First-principles data

When Ga1 Hf1 Pd1 Ru1 [I$\bar{4}$m2, no. 119] is calculated with rSCAN, the formation energy is -0.72 eV per atom.